We ran HSE06 ΔSCF on r2SCAN+rVV10 geometries on a surface Ge atom (bonded to H and 2 Ge, and to O of the adsorbate; 1.6 Å below the adsorbate-free surface's top heavy atom) beside reacted O3 (split into O (on Ge) and O2 (on Ge)) on Ge(100)-(2×1) slab with one OH at the same end of every dimer in a row and one H at the opposite end (coverage 0.78 × 10¹⁴ cm⁻²) (remark: a 3p hole stands in for the 3d one; other products may be lower) and found that its Ge 3d5/2 binding energy (referenced to the vacuum level of the adsorbate-free surface, calibrated to one measured line) is 34.67 eV and its germanium 3d5/2 core-electron binding energy shift (ΔCEBE) from the same level in the substrate is 0.72 eV.